crystal, space group, system, theory, remark, result
Li4AlGa3O8, P1, -, SevenNet-l3i5 (machine-learned potential), -, Hill-averaged shear modulus G_H 46.90 GPa; E_VRH 118.9 GPa; largest normal-mode wavenumber at the simulation cell's Brillouin-zone center 730.1 cm-1; LiGaO2–LiAlO2 mixing energy (Pna21 endmembers as reference) 2.474 meV atom⁻¹; VRH Poisson's ratio 0.267; longitudinal sound velocity v_l (polycrystalline) 6.331 km/s
Ge2NBr, -, ultrathin sheet, SCAN, doubtful: it includes the strain energy of another functional's geometry, E_f -0.1 eV atom⁻¹
monoclinic HfTa2Nb2C5, No. 8, "point defect V(Nb)⁰ (site 2 of 2), 30-atom supercell, elemental reference states", PET-OMat-S (machine-learned potential), -, E_f 4.2 eV
hexagonal Ge3Si, No. 186, "point defect B(Ge) (next to 1 Ge and 3 Si), -1.6% biaxial strain in the (0001) plane, 1/24 doping", PBEsol, -, energy of substitution 0.6 eV
orthorhombic HfZrVTiO8, No. 35, -, PBE, -, largest on-site spin moment 0.953 μ_B; HfZr2TiO8–HfV2TiO8 mixing energy (Cmm2 endmembers as reference) 32.50 meV atom⁻¹
rhombohedral Hf2CO, No. 166, "point defect Ti(Hf), 1 of 14 replaced", PBEsol, -, energy of substitution 0.1 eV
monoclinic Nb2Pt2SSe7, No. 6, -, PBEsol, -, electronic density of states near the Fermi level (within about 0.4 eV) 0.412 states/eV per atom
orthorhombic SrHg2Si2, No. 44, "ε_biaxial = -1.2%, strain plane (001) in the ordered-cell basis", PBEsol, -, electronic density of states near the Fermi level (within about 0.4 eV) 0.294 states/eV per atom